According to PBEsol, the band of the Si-Si stretch of Si bonded to three C and Si (mixed with the motion of the slab's own bonds; one mode per cell) at the reacting site after the step Si-H* + SiMe3(NMe2) → Si-SiMe3* + HNMe2 on Si(111) with 100% of its topmost atoms present as Si–H (one H each) (computational cell 1.2 nm² in area) (remark: not checked against measurements; the product may have lower forms; less sure, as it couples to atoms that were held; rough, from few k-points) has an IR intensity per cell summed over both in-plane directions of 0.0 km/mol.
According to r2SCAN+rVV10, the band of the Al-N stretch of NH bonded to Al and Hf (mixed with the motion of the slab's own bonds; one mode per cell) at the reacting site after the step N-H* + Hf(NEtMe)4 → N-Hf(NEtMe)3* + HNEtMe on AlN(10-10) with NH2 and H coadsorbed one per site on all first-layer Al and N atoms respectively (computational cell 0.9 nm² in area) (remark: not checked against measurements; noisy force constants; the product may have lower forms) has an out-of-plane IR intensity per cell of 53 km/mol.
According to PBEsol, the band of the N-H stretch of NH bonded to two Si (one mode per cell) at the reacting site before the step N-HfCl3* + NH3 → N-HfCl2(NH2)* + HCl (earlier: HfCl4 binds at N-H and loses Cl as HCl) on β-Si3N4(0001) surface terminated with 6.0 NH2 and 6.0 NH per nm² (computational cell 1.5 nm² in area) (remark: not checked against measurements) has an out-of-plane IR intensity per cell of 15 km/mol.
At the PBEsol level, the band of the Ge-O stretch of OH bonded to Ge (one mode per cell) at the reacting site after the step O-H* + Hf(NEtMe)4 → O-Hf(NEtMe)3* + HNEtMe on Ge(100)-(2×1), with one OH and one H on each dimer, and every OH on the same side of the row (1.3 nm² cell) (remark: not checked against measurements; the product may have lower forms; rough, from few k-points) shows an IR intensity per cell summed over both in-plane directions of 28 km/mol.